Simulation summary

Calculations on carbon-doped SiGe (F-43m) with a dopant concentration of 8.7×10²⁰ atoms/cm³ (3.7% of the silicon replaced) (ordered alloy, periodic array of neutral dopants, at the undoped r2SCAN lattice, no spin-orbit coupling) with LAK on r2SCAN geometries (remark: not checked against measurements) yield a VBM shift upon doping, with host-core alignment of -0.004 eV, an unfolded weight at the valence band edge Ev of 97 % and a C-projected weight of the valence-band edge of 1.4 %.

With LAK on r2SCAN geometries, we obtain for SnO2:Hf (P42/mnm, 3.12% of Sn sites, [Hf] = 8.6×10²⁰ cm⁻³) (periodic array of neutral dopants, at the undoped r2SCAN lattice, no spin-orbit coupling) (remark: not checked against measurements) a VBM shift upon doping, with host-core alignment of 0.001 eV, an unfolded weight at the valence band edge Ev of 100 %, a Hf-projected weight of the valence-band edge of 0.0 %, a ΔE_CBM (doped minus undoped, host cores aligned) of 0.111 eV, a spectral weight retained by the conduction band edge of 97 % and a Hf contribution to the conduction band minimum of 0.6 %.

With DFT (r2SCAN), we obtain for carbon-doped GaAs (F-43m) with a dopant concentration of 6.9×10²⁰ atoms/cm³ (3.12% of the arsenic replaced) (periodic array of neutral dopants, at the undoped r2SCAN lattice, no spin-orbit coupling) (remark: not checked against measurements) a VBM shift upon doping, with host-core alignment of 0.028 eV, an unfolded weight at the valence band edge Ev of 98 %, a C-projected weight of the valence-band edge of 1.7 %, a ΔE_CBM (doped minus undoped, host cores aligned) of -0.134 eV, a spectral weight retained by the conduction band edge of 86 % and a C contribution to the conduction band minimum of 3.4 %.

With DFT (r2SCAN), we obtain for SnO2 (P42/mnm) with Si on 3.12% of the Sn sites (8.6×10²⁰ cm⁻³) (periodic array of neutral dopants, at the undoped r2SCAN lattice, no spin-orbit coupling) (remark: not checked against measurements) a VBM shift upon doping, with host-core alignment of 0.121 eV, an unfolded weight at the valence band edge Ev of 82 %, a Si-projected weight of the valence-band edge of 0.0 %, a ΔE_CBM (doped minus undoped, host cores aligned) of -0.036 eV, a spectral weight retained by the conduction band edge of 100 % and a Si contribution to the conduction band minimum of 1.0 %.

With DFT (r2SCAN), we obtain for Hf-doped InGaZnO4 (R3m, 11.1% of In sites substituted, 1.4×10²¹ cm⁻³) (crystal with Ga and Zn in separate layers, periodic array of neutral dopants, at the undoped r2SCAN lattice, site symmetry m, no spin-orbit coupling) (remark: not checked against measurements; another form is close in energy, and other methods may prefer it) a VBM shift upon doping, with host-core alignment of 0.012 eV, an unfolded weight at the valence band edge Ev of 99 %, a Hf-projected weight of the valence-band edge of 0.0 %, a ΔE_CBM (doped minus undoped, host cores aligned) of 0.048 eV, a spectral weight retained by the conduction band edge of 99 % and a Hf contribution to the conduction band minimum of 1.2 %.

Calculations on crystalline silicon (Fd-3m) with 9.2×10²⁰ cm⁻³ of arsenic impurities occupying 1.85% of the lattice sites (periodic array of neutral dopants, at the undoped r2SCAN lattice, no spin-orbit coupling) with HSE06 on r2SCAN geometries (remark: not checked against measurements) yield a VBM shift upon doping, with host-core alignment of -0.057 eV, an unfolded weight at the valence band edge Ev of 99 %, an As-projected weight of the valence-band edge of 1.7 %, a ΔE_CBM (doped minus undoped, host cores aligned) of -0.086 eV, a spectral weight retained by the conduction band edge of 95 % and an As contribution to the conduction band minimum of 4.3 %.

Calculations on P63mc 4H-SiC with 6.25% As occupancy of the Si sublattice (3.0×10²¹ cm⁻³) (periodic array of neutral dopants, site beside 4 C (quasi-cubic), at the undoped r2SCAN lattice, site symmetry 3m, no spin-orbit coupling) with DFT (r2SCAN) (remark: not checked against measurements; another form is close in energy, and other methods may prefer it) yield a VBM shift upon doping, with host-core alignment of -0.088 eV, an unfolded weight at the valence band edge Ev of 97 %, an As-projected weight of the valence-band edge of 0.8 %, a ΔE_CBM (doped minus undoped, host cores aligned) of -0.147 eV, a spectral weight retained by the conduction band edge of 98 % and an As contribution to the conduction band minimum of 9.1 %.

With HSE06 on r2SCAN geometries, we obtain for In2O3 (cubic, Ia-3) with a substitutional La content of 9.5×10²⁰/cm³ (3.12% of In lattice sites) (periodic array of neutral dopants, site beside 6 O, at the undoped r2SCAN lattice, site symmetry 2, no spin-orbit coupling) (remark: not checked against measurements; another form is close in energy, and other methods may prefer it) a VBM shift upon doping, with host-core alignment of -0.019 eV, an unfolded weight at the valence band edge Ev of 96 %, a La-projected weight of the valence-band edge of 0.5 %, a ΔE_CBM (doped minus undoped, host cores aligned) of 0.115 eV, a spectral weight retained by the conduction band edge of 95 % and a La contribution to the conduction band minimum of 0.3 %.

With TASK on r2SCAN geometries, we obtain for 3C-SiC (F-43m) containing 1.5×10²¹ cm⁻³ of substitutional Te_Si (3.12% of the Si sublattice) (periodic array of neutral dopants, at the undoped r2SCAN lattice, site symmetry -43m, no spin-orbit coupling) (remark: not checked against measurements; another form is close in energy, and other methods may prefer it) a VBM shift upon doping, with host-core alignment of -0.112 eV, an unfolded weight at the valence band edge Ev of 99 %, a Te-projected weight of the valence-band edge of 0.8 %, a ΔE_CBM (doped minus undoped, host cores aligned) of -0.272 eV, a spectral weight retained by the conduction band edge of 98 % and a Te contribution to the conduction band minimum of 12 %.

With LAK on r2SCAN geometries, we obtain for carbon-doped SiGe (F-43m) with a dopant concentration of 8.7×10²⁰ atoms/cm³ (3.7% of the germanium replaced) (ordered alloy, periodic array of neutral dopants, at the undoped r2SCAN lattice, no spin-orbit coupling) (remark: not checked against measurements) a VBM shift upon doping, with host-core alignment of -0.007 eV, an unfolded weight at the valence band edge Ev of 96 %, a C-projected weight of the valence-band edge of 1.1 %, a ΔE_CBM (doped minus undoped, host cores aligned) of -0.071 eV, a spectral weight retained by the conduction band edge of 71 % and a C contribution to the conduction band minimum of 7.2 %.

Calculations on 3C-SiC (F-43m) with As on 6.25% of the C sites (3.0×10²¹ cm⁻³) (periodic array of neutral dopants, at the undoped r2SCAN lattice, no spin-orbit coupling) with TASK on r2SCAN geometries (remark: not checked against measurements) yield a VBM shift upon doping, with host-core alignment of 0.153 eV, an unfolded weight at the valence band edge Ev of 84 %, an As-projected weight of the valence-band edge of 14 %, a ΔE_CBM (doped minus undoped, host cores aligned) of -0.255 eV, a spectral weight retained by the conduction band edge of 98 % and an As contribution to the conduction band minimum of 4.2 %.

With TASK on r2SCAN geometries, we obtain for GaN (space group P63mc) doped with 1.2×10²¹ cm⁻³ Zn (2.78% of the Ga sublattice) (periodic array of neutral dopants, at the undoped r2SCAN lattice, no spin-orbit coupling) (remark: not checked against measurements) a VBM shift upon doping, with host-core alignment of 0.157 eV, an unfolded weight at the valence band edge Ev of 81 %, a Zn-projected weight of the valence-band edge of 6.4 %, a ΔE_CBM (doped minus undoped, host cores aligned) of 0.067 eV, a spectral weight retained by the conduction band edge of 100 % and a Zn contribution to the conduction band minimum of 0.6 %.